Computed values

crystal & symmetry & theory & result \\
\hline
Bi$_{5}$Y$_{6}$Te$_{7}$ & Pmm2 & r²SCAN+rVV10 & max. eigenvalue of the ω$_{p}$ tensor 5.94 eV; range of the plasma energy ħω_p over all directions (highest minus lowest) 5.15 eV \\
Zn$_{3}$Au$_{2}$ & Cmcm & r²SCAN+rVV10 & max. eigenvalue of the ω$_{p}$ tensor 8.70 eV \\
NbTiBa$_{2}$O$_{6}$ & Fm-3m & r²SCAN+rVV10 & max. eigenvalue of the ω$_{p}$ tensor 3.48 eV \\
GaAu & Pnma & r²SCAN+rVV10 & max. eigenvalue of the ω$_{p}$ tensor 7.58 eV; range of the plasma energy ħω_p over all directions (highest minus lowest) 2.30 eV \\